Computed values

Nb3ZrC2N2(11-20) in P3m1, 6.1 Å thick film
functional: DFT-PBEsol
calculated band gap: 0.0 eV

Ga3As2Bi in Cm
functional: PET-MAD-S 1.6 (machine-learned potential)
formation energy: -0.3 eV per atom

hexagonal ZnSe(10-10), 3.4 Å thick film
functional: DFT-PBEsol
electron affinity: 3.4 eV
experimental value: ZnSe (F-43m): electron affinity = 4.09 eV (300 K)

ZnHgCd3Te5 in P1
functional: optB88-vdW
calculated band gap: 0.4 eV

SnSi5C6 in Pm
functional: DFT-r2SCAN
formation energy: -0.1 eV per atom

Heusler Co2MnSi(110), 7.9 Å thick film
functional: DFT-PBEsol
work function: 4.9 eV

ordered Bi2Te0.5S2.5, freestanding sheet
functional: PBE+rVV10L
ionization potential: 6.3 eV

WGeSi in C2/m, Vac(W)^{0}, relative to the pure elements, supercell of 36 atoms
functional: DFT-PBEsol
formation energy: 2.3 eV